Calculated properties

compound, symmetry, case, method, result
BaMgAu2Zn, F222, F222 order, DFT-r2SCAN, density of states within about 0.4 eV of the Fermi level 0.447 states/eV per atom; energy relative to the I-4m2 order 2.206 meV/atom
VW3Se8, Imm2, -, r²SCAN+D3(BJ), density of states within about 0.4 eV of the Fermi level 0.278 states/eV per atom